When BaCrO4 [P21/c] is calculated with r2SCAN, the r2SCAN band gap without spin-orbit coupling is 3.22 eV. In the lab, BaCrO4 (Pnma) shows a band gap of 2.6 eV.

When VCoAl2 [P4/mmm, tetragonal] is calculated with r2SCAN (remark: metallic, and in good metals electrons carry most of the heat), the B/G is 1.51, the longitudinal acoustic velocity is 7.45 km/s, the S-wave velocity V_S is 4.42 km/s, the average acoustic velocity is 4.89 km/s, the characteristic Debye temperature Θ is 624 K and the minimum lattice thermal conductivity κ_min is 1.7 W/m·K.

When CdZn4Te5 [P3m1, trigonal] is calculated with r²SCAN+rVV10, the conduction-band density-of-states effective mass is 0.12 mₑ, the conduction band effective density of states N_c at 300 K is 1.1e+18 cm⁻³, the spacing of the two lowest CBs is 0.12 eV, the hole effective mass is 0.91 mₑ, the density of states effective mass of holes is 1.3 mₑ and the effective density of states in the valence band at 300 K is 3.5e+19 cm⁻³.

We ran r2SCAN on Ba2IrGa6 [P-3m1, trigonal] and found that its PDOS(E_F) of barium 5d orbitals per eV per atom of Ba is 0.34, its PDOS(E_F) of iridium 5d orbitals per eV per atom of Ir is 0.49, its PDOS(E_F) of gallium 4s orbitals per eV per atom of Ga is 0.036 and its PDOS(E_F) of gallium 4p orbitals per eV per atom of Ga is 0.32.